{"formula": "Cu2GaBSe4", "sg": "I-4", "xc": "DFT-r2SCAN", "V/N [Å³/atom]": 19}
{"formula": "CaCd(CO3)2", "sg": "R-3", "xc": "DFT-r2SCAN", "computed band-gap energy [eV]": 4.3}
{"formula": "ReAl12", "sg": "Im-3", "xc": "DFT-r2SCAN", "total magnetic moment per atom [Bohr magnetons per atom]": 0.0}
{"formula": "Ta₄FeGa", "sg": "P4/mcc, #124", "xc": "r2SCAN, with independent particles", "film extinction coefficient at 248 nm": 2.43, "film n at 248 nm": 2.42}
{"formula": "orthorhombic tin(II) tungstate", "xc": "derived from AMSET without the carriers' screening of phonons (r2SCAN's bands fitted to HSE06's, with spin-orbit coupling), and from the phonons' Boltzmann equation (r2SCAN)", "figure of merit zT at 900 K and optimal electron doping, with κl scaled from its 300 K value": 0.2898}
{"formula": "Mg₂InAsN₄", "sg": "Pmn2₁, #31", "case": "temperature: 300, mass of: As, mass: 209.0", "xc": "Boltzmann equation in the hybrid HSE06, with As's mass set to 209", "relative coherence contribution to the lattice thermal conductivity at 300 K (BTE, HSE06, mass of one element modified) [%]": 0.23, "4ph share of the total scattering rate of heat-carrying phonons at 300 K (HSE06 phonon BTE, mass substitution on one element) [%]": 2.7, "Λ50% of κL accumulation (300 K, BTE, HSE06, one element's mass changed) [nm]": 316.3, "a-axis lattice thermal conductivity at 300 K (BTE, HSE06, atomic mass of one element modified) [W/m·K]": 58.30, "b-axis lattice thermal conductivity κ_lat at 300 K with mass substitution on one element (HSE06, phonon BTE) [W/m·K]": 34.27, "κph parallel to c at 300 K from the Peierls–Boltzmann equation at the HSE06 level, with one element assigned a different mass [W/m·K]": 50.30}
{"formula": "zinc orthosilicate phase III", "case": "(100)-oriented surface", "xc": "r2SCAN+rVV10", "surface energy [J/m²]": 1.1}
{"formula": "CuGe2As3", "sg": "Cc", "xc": "r2SCAN+rVV10", "compression modulus [GPa]": 75}
{"formula": "AuScO₂", "sg": "R3̄m, #166", "xc": "a photodiode's simulation (drift-diffusion, with HSE06's gap and AMSET on r2SCAN's bands)", "PD bandwidth [GHz]": 6.60, "bandwidth × quantum efficiency [GHz]": 6.60, "photodiode saturation current density [A/cm²]": 423.0, "quantum efficiency under 355 nm illumination [%]": 100}
{"formula": "Lu3Al", "sg": "P63/mmc", "case": "(11-22) surface", "xc": "DFT-r2SCAN", "E_vac − EF [eV]": 3.0}
{"formula": "Y₂PdSb₂", "sg": "P6₃mc, #186", "xc": "Meep, on r2SCAN+rVV10", "wire-grid polarizer extinction ratio at 365 nm [dB]": 24.0, "transmittance of the wire-grid polariser at a wavelength of 365 nm [%]": 66}
{"formula": "Ca₃BN₃", "sg": "P4/mmm, #123", "xc": "DFT-r2SCAN", "density ρ [g/cm3]": 2.82, "energy relative to competing phases [meV/atom]": -53, "E_coh per atom [eV per atom]": 5.10}
{"formula": "Pr₄Bi₃", "sg": "I4̄3d, #220", "xc": "r2SCAN+rVV10", "remark": "4f levels left out", "computed band-gap energy [eV]": 0.0}
{"formula": "Ga₂S₃ (digallium trisulfide)", "sg": "R3̄m, #166", "xc": "HSE06+D3", "computed minimum direct energy gap [eV]": 1.41, "density ρ [g/cm3]": 4.33, "energy relative to competing phases [meV/atom]": 124, "lab value": "Ga2S3 (Cc): band gap 3.2 eV, density 3.6 g/cm³"}
{"formula": "Ga₄Se₃S", "sg": "P2₁/m, #11", "xc": "r2SCAN+rVV10", "compression modulus [GPa]": 33}
{"formula": "NaAsS2", "sg": "P21/c", "xc": "a photodiode's simulation (drift-diffusion, with HSE06's gap and AMSET on r2SCAN's bands)", "remark": "for evenly absorbed light, since the calculation absorbs none", "PD bandwidth [GHz]": 1.08, "photodiode saturation current density [A/cm²]": 167.3}
{"formula": "Zr₃CdO", "sg": "Cmcm, #63", "xc": "r2SCAN, for the best-conducting or the mean polarisation", "remark": "above a zero of ε1 at 1.23 eV that is too damped to count", "lowest plasmon energy (best-conducting or mean polarization) [eV]": 15.08}
{"formula": "Zr2B", "sg": "Cmcm", "xc": "DFT-r2SCAN", "computed band-gap energy [eV]": 0.0}
{"formula": "HgZnTe₂", "sg": "I4̄2d, #122", "xc": "derived from AMSET without the carriers' screening of phonons (r2SCAN's bands fitted to HSE06's, with spin-orbit coupling), and from the phonons' Boltzmann equation (r2SCAN+rVV10)", "dimensionless figure of merit at 600 K, optimized over hole concentration, with the phonon thermal conductivity scaled from 300 K": 0.897}
{"formula": "SrSn₃Te₄", "sg": "Pm3̄m, #221", "xc": "r2SCAN+rVV10", "density ρ [g/cm3]": 5.95, "E_coh per atom [eV per atom]": 3.49}
{"formula": "Pr3GaTe2", "sg": "Fddd", "xc": "r2SCAN+rVV10", "V/N [Å³/atom]": 32}
{"formula": "chalcopyrite copper aluminum selenide", "sg": "I4̄2d, #122", "xc": "DFT-r2SCAN", "highest principal lattice thermal conductivity (LTC) at 300 K from an r2SCAN phonon BTE calculation [W/m·K]": 6.04, "r2SCAN isotope effect P = (κ_pure − κ_nat)/κ_nat on the lattice thermal conductivity at 300 K [%]": 0.8}
{"formula": "Zr₂BN", "sg": "Cmcm, #63", "xc": "DFT-r2SCAN", "density ρ [g/cm3]": 6.68, "energy relative to competing phases [meV/atom]": 45, "E_coh per atom [eV per atom]": 6.96, "electronic DOS g(EF) [per eV per atom]": 0.30}
{"formula": "ScMnSi", "sg": "P6̄2m, #189", "xc": "r2SCAN+rVV10", "maximum magnetic moment on an individual atom [Bohr magnetons]": 3.36, "magnetisation μ0M [T]": 0.00, "absolute spin polarisation at the Fermi level [%]": 0.00, "min(E_non-FM) − EFM [meV per magnetic atom]": -70}